Calculated properties

Within PBEsol, chalcopyrite zinc germanium phosphide [I-42d, tetragonal] (-0.5% biaxial strain in the (110) plane) is found to have a strain energy per atom of 0.558 meV atom⁻¹ and a mean in-plane stress σ_∥ (positive = tensile) of -0.913 GPa. Within r2SCAN+D3(BJ), bismuth selenochloride (BiSeCl) [P63mc, hexagonal] is found to have a theoretical direct band gap of 1.642 eV. Within PBEsol, MnBi2O6 [P-31m, trigonal] (remark: not the ground state) is found to have an E_form of -1.0 eV per atom. Within PET-OMat-S (machine-learned potential), RuCu3Ni2 [P3m1] is found to have a volume of 12 A^3/atom.